DFT results

Formula & Space group & Case & Method & Remark & Result & measured \\
\hline
(100)-oriented Pb4Se3Te surface & C2/m & t_film = 21.4 Å & r2SCAN & - & E_vac − E_CBM 4.46 eV & - \\
zirconium mononitride & I4/mmm & neutral missing nitrogen atom, +3% biaxial strain in the (001) plane, 32-atom supercell & PBE & - & DOS within ~0.4 eV of EF 0.376 states/eV per atom & - \\
(11-20)-oriented rhombohedral elemental antimony surface & - & t_film = 13.1 Å & PBE+D4 & - & E_vac − EF 4.40 eV & Sb (A7, R-3m): work function 4.56 eV (photoelectric) \\
(100)-oriented Pb4Se5Sn surface & I4/mmm & t_film = 4.3 Å & PBE & - & E_vac − E_CBM 3.13 eV & - \\
TiNbN2 & P3m1 & - & SevenNet-l3i5 (machine-learned potential) & - & single-crystal elastic constant C44 41.61 GPa & - \\
(11-20)-oriented Al4LaTi surface & P6/mmm & t_film = 8.9 Å & PBE & - & E_vac − EF 3.96 eV & - \\
GeSi & P6_3mc & neutral missing silicon atom (site 1 of 2), 32 atoms/cell & PBEsol & doubtful & total spin magnetic moment of the cell 0.330 Bohr magnetons; largest atomic spin magnetic moment 0.022 Bohr magnetons & - \\
CGe2Si & Pmn2_1 & - & PBEsol & - & cell volume per atom 15.0 Å3/atom & - \\
AlGa3In2P6 & Cm & - & HSE06 & doubtful: it includes the strain energy of another functional's geometry & excess enthalpy over a mechanical mixture of Cm InGaP2 and Cm AlGaP2 1.967 meV/atom & - \\
Mg3SeTe5Zn3 & P31m & - & PET-OMat-S+D3(BJ) (machine-learned potential) & - & isotropic shear modulus μ (Hill approximation) 15.14 GPa; E_VRH 40.64 GPa; max. Γ phonon freq. (computed cell) 297.6 cm^-1; excess enthalpy over a mechanical mixture of P3m1 MgZnTe2 and P3m1 MgZnSe2 21.95 meV/atom; ν_VRH 0.342; polycrystalline longitudinal elastic wave velocity vl 3.694 km s⁻¹ & - \\
InTl & R-3m & cadmium incorporated on the thallium sublattice, 1 out of 16 & PET-OMat-S (machine-learned potential) & - & substitution energy E_sub 0.01 eV & - \\
(100)-oriented N3Nb2V surface & Pmn2_1 & t_film = 7.3 Å & PBE & - & surface energy σ 2.81 J/m² & - \\
NiY & - & (001) surface slab, around 11 Å in thickness & PBEsol & - & calculated energy gap 0.00 eV & - \\
ZrS2 & P21/c & (001) surface, 15.6 Å film & r2SCAN & - & E_vac − E_CBM 4.41 eV & - \\
orthorhombic MgSiN2 & Pna21 & (010) surface, 6.5 Å film & PET-OMat-S (machine-learned potential) & - & surface energy σ 1.93 J/m² & - \\
TaW2 & - & (001) surface slab, thickness ≈ 14 Å, indexed as {110} in the underlying cubic cell, Nb substituted for the outermost W & PBEsol & - & average nearest-neighbor distance ⟨dNN⟩ 2.744 Å; distance between the outermost atomic planes 11.38 Å; nearest-neighbour distance from a substitution site to the rest of the slab 2.814 Å & - \\
ClHf2PS2 & - & 2D sheet & HSE06 & - & calculated energy gap 0.83 eV & - \\
GeSi2Sn & R3m & neutral native silicon interstitial, 28-atom supercell, referenced to the pure elements & PET-MAD-S 1.6 (machine-learned potential) & - & defect formation energy 3.19 eV & - \\
InGaSeTe & P3m1 & sheet, 3 layers & HSE06@PBE & - & calculated minimum direct band gap 0.926 eV & - \\
F4NiPt & Cmmm & copper incorporated on the nickel sublattice, 1 out of 4 & LDA & doubtful: the moment doesn't fit the electron count, so bands are partly filled on this k-mesh & total spin magnetic moment of the cell 0.849 Bohr magnetons; largest atomic spin magnetic moment 1.335 Bohr magnetons & - \\
CaIn4La3 & I4mm & - & PET-OMat-S (machine-learned potential) & - & cell volume per atom 30.4 Å3/atom & - \\
InGaS2 & R3m & - & vdW-DF & - & formation energy per atom -0.69 eV atom⁻¹ & - \\
CuSe2 & Pnnm & (010) surface, 12.2 Å film & r2SCAN & - & E_vac − EF 5.21 eV & - \\
SrCa3Pd4In2 & P1 & - & SevenNet-0 (machine-learned potential) & - & isotropic shear modulus μ (Hill approximation) 14.49 GPa; E_VRH 39.91 GPa; max. Γ phonon freq. (computed cell) 163.2 cm^-1; excess enthalpy over a mechanical mixture of C2/c Sr2Pd2In and C2/c Ca2Pd2In 5.273 meV/atom; ν_VRH 0.377; polycrystalline longitudinal elastic wave velocity vl 3.525 km s⁻¹ & - \\
(11-20)-oriented caesium dichloroiodide surface & R-3m & t_film = 15.0 Å & HSE06@PBE & - & calculated minimum direct band gap 3.403 eV & - \\
copper(II) oxide & P4_2/mmc & neutral interstitial hydrogen atom, 32 atoms/cell & LDA & - & DOS within ~0.4 eV of EF 0.510 states/eV per atom & - \\
GaN3Sc2 & Cmc2_1 & - & PBEsol & doubtful & ε∞ (isotropic average) 7.321; n_avg (long-wavelength limit, mean over directions) 2.706 & - \\
Al3In3Zr2 & P-4m2 & - & PBEsol & - & DOS within ~0.4 eV of EF 0.487 states/eV per atom & - \\
As2In4NP & Cm & - & PET-OMat-S (machine-learned potential) & - & bulk elastic modulus 60 GPa & - \\
IrSiTi & Pnma & neutral missing iridium atom, 24-atom supercell, referenced to the pure elements & PET-OMat-S (machine-learned potential) & - & defect formation energy 2.90 eV & - \\
Ga2TeSe & - & sheet & revPBE & - & E_vac − E_VBM 5.21 eV & - \\
(010)-oriented titanium orthosilicate surface & Cmmm & t_film = 9.5 Å & LDA & doubtful: it includes the strain energy of another functional's geometry & surface energy σ 1.54 J/m² & - \\